{"formula": "Cs2ThUS6", "sg": "Fm-3m", "xc": "r²SCAN shifted to the HSE06 gap+SOC", "direct absorption coefficient at 589 nm [per μm]": 11, "ideal solar cell efficiency η (thickness L = 0.5 μm, direct absorption) [%]": 23.7}
{"formula": "barium germanide BaGe₂", "sg": "P4₃32, no. 212", "xc": "r²SCAN shifted to the HSE06 gap", "direct absorption coefficient at 589 nm [per μm]": 65, "ideal solar cell efficiency η (thickness L = 0.5 μm, direct absorption) [%]": 12.1}